Crystal, Symmetry, Case, Method, Remark, Result
"the aqueous conversion of [Hf(C2H3O2)(OH)4(H2O)]⁻ (octahedral, singlet, ligand bound by 1 carboxyl O) to [Hf(C2H3O2)(OH)4]⁻ (octahedral, singlet, ligand bound by 2 carboxyl O)", -, "balanced by liquid water; ligand, in any protonation state: acetate", ωB97M-V/SMD//B3LYP-D4 with no outer waters, not checked against measurements, standard Gibbs free energy change at 25 °C -0.5 kJ mol⁻¹
YWC2, Pnma, "r2SCAN structure, axes b < a < c", r2SCAN + Boltzmann transport with a constant mean free path, not checked against measurements, "orbital magnetoresistance with the field perpendicular to the current (three-axis average, field × mean free path = 100 T nm) 2.2 %; orbital magnetoresistance with the field perpendicular to the current (three-axis average, field × mean free path = 1000 T nm) 58 %; orbital Δρ/ρ (B ∥ I, three-axis average, Bℓ = 100 T nm) 0.89 %; orbital Δρ/ρ (B ∥ I, three-axis average, Bℓ = 1000 T nm) 18 %"
"amorphous mixed oxide of indium, gallium and zinc in the atomic proportions 1:4:1", -, H that isn't a hydroxyl's at an O vacancy holding one H (charge 0; with one electron trapped on metals), LAK on r2SCAN geometries, not checked against measurements; a learned potential made the glass; such forms are almost never the stable ones; some sites may ionize in a larger cell; some sites aren't minima in HSE06, "average isotropic ¹H hyperfine coupling constant over 8 sites 62 MHz; ¹H hyperfine Fermi contact term (minimum over 8 sites) 1 MHz; A_iso(¹H) (maximum of 8 sites) 280 MHz; site-to-site variation in the isotropic ¹H hyperfine coupling (1σ, 8 sites) 97 MHz"
Al2Ti, Cmmm, "Ti vacancy, with the a axis shorter than b", RPBE + transition-state theory with r2SCAN vibrations, the same calculation in r2SCAN missed its lab check on diffusion in compounds; uses lower magnetic states in which it wasn't relaxed, log10 of the defect diffusion coefficient along the b axis in cm²/s at 300 °C -20.4
"W on the Hf sublattice at the 180° domain boundary on (010) in polar orthorhombic Hf0.5Zr0.5O2 (Pca2_1, No. 29)", -, "with the tetragonal pattern kept and the polar layers in register, cations ordered in planes that alternate along c, charge +2, defect at (0, 0, 0) of the non-polar parent's cell, one defect per 53 Å² of wall", HSE06 on r2SCAN+rVV10 geometries, "not checked against measurements; uncorrected for its images' field, which can attract the wall", magnitude of the energy change of the defect from one domain to the other 0.001 eV
Hf(NMe2)4 adsorbed on bare wurtzite ZnO(10-10), -, "coverage 0.54 per nm², intact", ωB97M-V//r2SCAN+rVV10, not checked against measurements, E_ads (negative for stable adsorption) -4.22 eV
"SiH3(NEt2) adsorbed on hydroxylated monoclinic HfO2(-111), with 2.3 terminal OH and 2.3 bridging OH per nm²", -, "coverage 0.76 per nm², intact", r2SCAN+rVV10, -, surface distortion energy 1.38 eV; E(adsorbate in adsorbed geometry) − E(relaxed free adsorbate) 2.67 eV; interaction energy between the distorted adsorbate and distorted surface -5.60 eV; non-local van der Waals contribution to the adsorption energy -0.66 eV
Σ13 (431)[-111] symmetric tilt grain boundary in fluorite CoSi2, -, -, DFT (r2SCAN), -, minimum Co-Co distance 2.36 Å; shortest cobalt-silicon distance 2.12 Å; minimum Si-Si distance 2.34 Å
HZO (HfZrO4), Pc, "vacancy on the O sublattice paired with C on the O site (V_{O}–C_{O}), polar orthorhombic phase, Hf and Zr in alternate (001) planes, charge +3, spin 1/2, on the O site with 1 Hf and 2 Zr at a mean 2.11 Å and the O site with 2 Hf and 1 Zr at a mean 2.11 Å, about C1 symmetry, nucleus: Zr with 6 O at 2.04 to 2.28 Å and 1 C at 2.27 Å, 2.27 Å from the atom with the most spin", hybrid DFT (HSE06), the isotropic part is numerically unsure by about 3 MHz; the isotropic part lacks core polarization, smallest-magnitude principal value of the ⁹¹Zr hyperfine tensor -6.54 MHz; ⁹¹Zr hyperfine interaction tensor eigenvalue of second-largest magnitude 13.2 MHz; ⁹¹Zr hyperfine interaction tensor eigenvalue of greatest magnitude 15.9 MHz
Ge–H bond cleavage in the germanium cluster model GeH(GeH3)(OH)-H by OH⁻ in aqueous solution, -, "3 further explicit waters, etchant at 1 mol/L, associative path", ωB97M-V/C-PCM//B3LYP-D4, this method missed its lab check; ωB97M-V's barriers for Ge and SiGe are far above those from measured etch rates, Gibbs free energy of activation ΔG‡ at 25 °C for the greatest climb from the reactants or any previously reached minimum 100.4 kJ mol⁻¹; log10(k_Eyring/s⁻¹) per bond at 25 °C with 1 mol/L etchant -4.8
"bare, unpassivated (10-10) AlN", -, "surface Al atom (bonded to 4 N, and to Mg of the adsorbate; 0.9 Å below the adsorbate-free surface's top heavy atom) beside intact adsorbed MgCp2, coverage 1.08 per nm²", r2SCAN ΔSCF on r2SCAN+rVV10 geometries, "its lab check passed, but had no case like this; partly dissociated, with a bond stretched by over 18%", Al 2p3/2 binding energy shift relative to the substrate peak -0.09 eV; Al 2p3/2 BE shift from the substrate line (initial-state part only) -0.12 eV; screening component of the substrate-referenced aluminum 2p3/2 binding-energy shift 0.03 eV
gas-phase reaction Mo2I8 → 2 MoI4, -, -, RPBE//PBE0-D3(BJ), not checked against measurements; a ground state's spin is unsure, ΔHd at 298 K (dissociation) -27.7 kJ mol⁻¹
atomic Mo adsorbed on Mo(321) precovered with 7.2 C per nm², -, 1.11 nm² cell, r2SCAN+rVV10//rev-vdW-DF2, the same calculation in rev-vdW-DF2 missed its lab check on clean surfaces; the surface itself rearranges, formation energy relative to Mo(s) -0.82 eV; adsorption energy difference from the bare surface (positive if weaker) -1.40 eV
the gas-phase reaction Sn(NEtMe)4 + HF → SnF(NEtMe)3 + HNEtMe, -, -, transition-state theory on r2SCAN-D4//PBE0-D3(BJ), not checked against measurements; the reactants first form a complex; the barrier from the reactants' complex may be much higher, log10 of the pseudo-first-order rate coefficient (s⁻¹) at 400 °C under 100 Pa of the co-reactant 6.8
bare Cu(111), -, "ordered monolayer of the phosphonic acid C18H39O3P (R-PO(OH)2 → RPO3H* + ½ H2, R = octadecyl), 4.55 molecules per nm², 1 per cell", r2SCAN+rVV10 on rev-vdW-DF2 geometries, this kind of calculation missed its lab check; such changes were mostly too negative, work function difference (coated minus uncoated) -1.05 eV
dissociation of adsorbed CH2CC into CHCC* and H* on Si-terminated NiSi2(111), -, -, RPBE//rev-vdW-DF2, -, forward activation barrier from the adsorbed reactant 1.71 eV
"hydroxylated MgO(111), with 13.1 bridging OH per nm²", -, "band of the bend of OH bonded to three Mg and Mo (the higher in wavenumber of 2 such; one mode per cell) at the reacting site after the step O-H* + MoO2Cl2 → O-MoO2Cl* + HCl, 0.9 nm² cell", DFT (PBEsol), not checked against measurements; the product may have lower forms, IR intensity per cell from the dynamic dipole normal to the surface 130 km/mol
amorphous InGaZnO4, -, "Zn atom (with a share of the trapped electrons; neighbours O at 1.97, 2.04 and 2.05 Å; nearest metal Ga at 2.50 Å; 4.31 Å from the defect) at interstitial H (charge -1; as a hydroxyl; nearest metals Ga at 2.2 Å, Zn at 2.3 Å, Ga at 2.7 Å, Ga at 2.7 Å and In at 3.0 Å)", DFT (r2SCAN), "such values missed their lab check; a learned potential made the glass; metals trap two of the electrons, and in HSE06 such forms are almost never as stable as charge +1", C_Q (e²qQ/h) of ⁶⁷Zn -17.8 MHz; quadrupole asymmetry parameter η 0.45
dissociative electron attachment to gas-phase GaF3(THF) yielding F⁻ and GaF2(THF), -, thf: tetrahydrofuran, B2GP-PLYP-D3(BJ)//ωB97X-D3(BJ), not checked against measurements, thermodynamic threshold energy at 0 K 2.28 eV
wurtzite cadmium sulfide, -, "Fe on the Cd site (Fe_{Cd}), with the pure elements as reservoirs", r2SCAN+rVV10 with HSE06 band edges, not checked against measurements, defect formation energy E^f for a mid-gap Fermi level 0.77 eV; favored charge state for the Fermi level at the gap center 1 e
gas-phase reaction CH3N(CH3)CHCHN(CH3)CH3 → 2 CH3N(CH)CH3, -, -, a collision-limit estimate on r2SCAN-D4//PBE0-D3(BJ) with Lindemann falloff, not checked against measurements, "log k upper limit (base 10, k in s⁻¹) at 300 °C and 100 Pa N2 -14.9"
amorphous In-Ga-Zn oxide (In:Ga:Zn = 1:2:1), -, "O atom (neighbours Ga at 1.82 Å (which has 4 O), In at 2.09 Å (6 O), In at 2.18 Å (5 O); 2.33 Å from the defect) at interstitial H (charge -1; as H on metal; nearest metals Zn at 1.6 Å, In at 1.9 Å, Ga at 2.8 Å, In at 2.9 Å and In at 2.9 Å)", DFT (r2SCAN), such values missed their lab check; a learned potential made the glass; usually not the lowest form at this charge, electric quadrupole coupling constant C_Q of the O-17 nucleus 5.43 MHz; quadrupole asymmetry parameter η 0.83
a-In-Ga-O (In:Ga = 1:1) containing an O_i defect, -, "at a site where it rests at charge 0 as a peroxide ion, with O bonded to Ga at 1.93 Å, Ga at 1.94 Å, and O bonded to Ga at 1.98 Å, In at 2.15 Å", hybrid DFT (HSE06), "a learned potential made the glass; not checked against measurements, and a related check on crystals missed; a single hole may be bound too weakly; one site in one model; includes a lasting rearrangement of the glass", (0/-1) level's depth below the conduction band minimum 1.21 eV; (-1/-2) level's depth below the conduction band minimum 1.45 eV; (0/-1) level relative to the valence band maximum 1.59 eV; (-1/-2) level relative to the valence band maximum 1.35 eV
gaseous RuOF3, -, name: trifluorooxoruthenium, PBE0-D3(BJ)//ωB97X-D3(BJ), not checked against measurements, first vertical ionization energy 11.20 eV; adiabatic ionization potential 10.86 eV; electron affinity (vertical) 2.80 eV
reaction HCOOH* → HCO* + OH* on Ru(0001) precovered with 1.9 (Cp) per nm², -, 1.59 nm² cell, r2SCAN+rVV10//rev-vdW-DF2, the same calculation in rev-vdW-DF2 missed its lab check on clean surfaces' barriers; any barrier to entering the layer is left out; a reactant or product has no intact minimum; the top lies below the separated reactants or products, transition-state energy referenced to the vapor-phase reactant -0.97 eV
amorphous SiO2, -, "one He atom, at one cell's bottleneck, in a ring of 7 Si and 7 O atoms, centred 2.12 Å from the nearest atom of the undisturbed glass, closest contact He to O 2.35 Å", rev-vdW-DF2 on r2SCAN+rVV10 geometries, not checked against measurements; a learned potential made the glass, "Ea for permeation (highest transition state on the easiest route through the glass vs. the free gas) 0.24 eV; percolation barrier for diffusion through the glass, measured from the deepest site 0.30 eV"
gaseous MoF2(OH), -, name: difluoro(hydroxo)molybdenum, binary-encounter-Bethe (BEB) theory on Hartree-Fock orbitals with an ωB97M-V threshold, not checked against measurements; Hartree-Fock's electronic state may differ from DFT's, total electron ionization cross section at 10 eV 0.0383 Å²; total electron ionization cross section at 12 eV 0.166 Å²; total electron ionization cross section at 15 eV 0.519 Å²; total electron ionization cross section at 20 eV 1.65 Å²; total electron ionization cross section at 30 eV 4.01 Å²; total electron ionization cross section at 50 eV 6.33 Å²
vanadium–ruthenium neutral-atom pair in isolation, -, "lowest electronic state found, relative to the separate atoms", scalar-relativistic CCSD(T), "not checked against measurements; less sure, as one determinant describes the pair poorly", two-body interaction energy at 1.4 Å separation 5.776 eV; two-body interaction energy at 1.6 Å separation -2.176 eV; two-body interaction energy at 1.8 Å separation -3.762 eV
formation of rearranged Al(OH2)⁻ and neutral H by DEA to AlH(OH2) in the gas phase, -, -, CCSD(T)//ωB97X-D3(BJ), not checked against measurements; a structure keeps a stray imaginary mode, thermodynamic threshold energy at 0 K 0.27 eV
amorphous Al2O3 with 7.2 × 10¹⁴ F atoms/cm², -, "reaction MoOCl4 → MoOCl3* + Cl*, 1.11 nm² cell, gas at 10 Pa", transition-state theory on r2SCAN+rVV10, "this method missed its lab check on sticking probabilities; includes a rearrangement of the surface; one patch of a glass that a learned potential made; the product can fall back, so it assumes a further step that takes 1 s; the slab has a lower form; with estimated vibrations", "base-10 logarithm of the per-site net rate in s⁻¹ at 150 °C, assuming no competing reactions -1.6; base-10 logarithm of the per-site net rate in s⁻¹ at 250 °C, assuming no competing reactions -3.5; base-10 logarithm of the per-site net rate in s⁻¹ at 350 °C, assuming no competing reactions -5.3; base-10 logarithm of the per-site net rate in s⁻¹ at 450 °C, assuming no competing reactions -6.6"
amorphous Si40O40N18C10H14 cell representing SiOCN with 11 at.% H, -, "one Ar atom, at one cell's bottleneck, in a ring of 9 Si, 2 C, 4 N and 3 O atoms, centred 1.92 Å from the nearest atom of the undisturbed glass, closest contact Ar to H 2.41 Å, at the transition state", r2SCAN+rVV10, the glass is a bond-switching model, harmonic wavenumber ν̃ of the highest-frequency guest mode in a rigid glass matrix 240 cm-1; 2nd highest harmonic frequency from the guest-only partial Hessian 160 cm-1
Be-doped wurtzite ZnO with Be on 25% of cation sites, -, "stress-free, one quasi-random Zn36Be12O48 cell", DFT-LDA, not checked against measurements, piezoelectrically stiffened longitudinal sound velocity along the c axis 7.12 km s⁻¹